First-principles data

Calculations on the dissociation of adsorbed N$_2$H$_4$ into 2 adsorbed NH$_2$ on Ru(0001) at a Cp precoverage of 1.3 nm⁻² (in-plane cell area 1.59 nm²) with harmonic transition-state theory on RPBE//rev-vdW-DF2 yield a log10 of the forward rate constant in s⁻¹ at 200 °C of 9.0, a log10 of the forward rate constant in s⁻¹ at 300 °C of 9.7, a log10 of the forward rate constant in s⁻¹ at 400 °C of 10.2 and a log10 of the reverse rate constant in s⁻¹ at 300 °C, per site at unit coverages of -5.8.

With harmonic transition-state theory on r²SCAN+rVV10//rev-vdW-DF2, we obtain for the surface reaction SiHF_ads → SiH_ads + F_ads on single-crystal Mo(110) (remark: the same calculation in rev-vdW-DF2 missed its lab check on barriers) a log10 of the forward rate constant in s⁻¹ at 200 °C of 1.5, a log10 of the forward rate constant in s⁻¹ at 300 °C of 3.4, a log10 of the forward rate constant in s⁻¹ at 400 °C of 4.8 and a log10 of the reverse rate constant in s⁻¹ at 300 °C, per site at unit coverages of 4.4.

Calculations on the reaction of adsorbed Cp with adsorbed atomic O to form adsorbed cyclo[CCHCHCHCH] and adsorbed OH on Ir(211) with harmonic transition-state theory on r²SCAN+rVV10//rev-vdW-DF2 (remark: the same calculation in rev-vdW-DF2 missed its lab check on barriers) yield a log10 of the forward rate constant in s⁻¹ at 200 °C, per site at unit coverages of -4.3, a log10 of the forward rate constant in s⁻¹ at 300 °C, per site at unit coverages of -1.2, a log10 of the forward rate constant in s⁻¹ at 400 °C, per site at unit coverages of 1.0 and a log10 of the reverse rate constant in s⁻¹ at 300 °C, per site at unit coverages of 0.1.

With harmonic transition-state theory on r²SCAN+rVV10//rev-vdW-DF2, we obtain for *CH2NH2 → *CHNH2 + *H on t-MoSi2(112) (tetragonal phase, Si-terminated) (remark: the same calculation in rev-vdW-DF2 missed its lab check on barriers) a log10 of the forward rate constant in s⁻¹ at 200 °C of -2.0, a log10 of the forward rate constant in s⁻¹ at 300 °C of 0.5 and a log10 of the forward rate constant in s⁻¹ at 400 °C of 2.3.